Computed values

Within DFT-PBEsol, the point defect V_C^{0} in Si2COS (Cc) (cell size N_atoms = 30) is found to have a calculated largest eigenvalue gap in the neighborhood of the Fermi level of 1.914 eV and a calculated gap between the highest occupied and lowest unoccupied levels of 1.914 eV. The point defect Si_Al (site 4 of 5) in GaAl5As6 (P3m1) (with 5% silicon) was studied in PBEsol+D3(BJ), where its calculated largest eigenvalue gap in the neighborhood of the Fermi level equals 0.792 eV and its calculated gap between the highest occupied and lowest unoccupied levels equals 0.000 eV. Within PBE+D3(BJ), the point defect V_Ga^{0} in 3C-gallium monophosphide (cell size N_atoms = 32) (remark: doubtful: the moment doesn't fit the electron count, so bands are partly filled on this k-mesh) is found to have a calculated largest eigenvalue gap in the neighborhood of the Fermi level of 1.296 eV and a calculated gap between the highest occupied and lowest unoccupied levels of 0.000 eV. Experimentally, undoped GaP (sphalerite, F-43m) has a band gap of 2.24 eV (298 K). Within HSE06@PBE, the point defect N_O (site 3 of 5) in silicon(IV) oxide (C2) (on 1 of 16 sublattice sites) is found to have a calculated largest eigenvalue gap in the neighborhood of the Fermi level of 3.519 eV, a calculated gap between the highest occupied and lowest unoccupied levels of 2.996 eV, a total magnetization of the cell of 1 Bohr magnetons and a maximum atom-resolved spin moment of 0.284 Bohr magnetons. Measurements on undoped SiO2 (amorphous, fused silica) find a band gap of 9.0 eV (298 K). Ba2F2BrCl (P4mm) was studied in PBE0@PBE, where its calculated largest eigenvalue gap in the neighborhood of the Fermi level equals 7.124 eV and its calculated gap between the highest occupied and lowest unoccupied levels equals 7.124 eV. Within DFT (LDA), MgCd3Zn2S6 (P3m1) is found to have a calculated largest eigenvalue gap in the neighborhood of the Fermi level of 1.367 eV and a calculated gap between the highest occupied and lowest unoccupied levels of 1.367 eV. The point defect As_S in Al2SeS (P-6m2) (on 1 of 18 sublattice sites) was studied in PBE+D3(BJ), where its calculated largest eigenvalue gap in the neighborhood of the Fermi level equals 0.878 eV and its calculated gap between the highest occupied and lowest unoccupied levels equals 0.000 eV. dilithium metasilicate (Cmc2_1) was studied in PBEsol+D3, where its calculated largest eigenvalue gap in the neighborhood of the Fermi level equals 5.267 eV and its calculated gap between the highest occupied and lowest unoccupied levels equals 5.267 eV. 6H-ZnS (P63mc) was studied in B3LYP, where its calculated largest eigenvalue gap in the neighborhood of the Fermi level equals 3.845 eV and its calculated gap between the highest occupied and lowest unoccupied levels equals 3.845 eV. Experimentally, it has a band gap of 3.84 eV (6H). Within HSE06@PBE, palladous bromide (C2/c) is found to have a calculated largest eigenvalue gap in the neighborhood of the Fermi level of 1.728 eV and a calculated gap between the highest occupied and lowest unoccupied levels of 1.728 eV. Within PBE+U, the point defect V_O^{0} (site 4 of 8) in HfZrTi2O8 (Pm) (cell size N_atoms = 24) is found to have a calculated largest eigenvalue gap in the neighborhood of the Fermi level of 3.009 eV and a calculated gap between the highest occupied and lowest unoccupied levels of 0.472 eV. The point defect Ga_Si (site 1 of 5) in GeSi9 (Cm) (on 1 of 27 sublattice sites) was studied in DFT-PBEsol (remark: doubtful: the k-points may have missed a band edge, or a crossing of bands), where its calculated largest eigenvalue gap in the neighborhood of the Fermi level equals 0.394 eV and its calculated gap between the highest occupied and lowest unoccupied levels equals 0.000 eV.